Calculated properties

## Mn5In (Cmmm)
PBEsol results
maximum distance from Mn to its first-shell neighbors: 2.707 Å

## Mn2Al3Ga3 (C222)
PBEsol results
maximum distance from Mn to its first-shell neighbors: 2.719 Å

## MnPtCo3Ni3 (Amm2), +1.5% biaxial strain in the (010) plane
PBEsol results
maximum distance from Mn to its first-shell neighbors: 2.641 Å
strain component in the direction normal to (010): -1.917 %

## CrB-type MnB, biaxially strained by +0.8% in the (010) plane
PBEsol results
maximum distance from Mn to its first-shell neighbors: 2.163 Å
strain component in the direction normal to (010): -0.461 %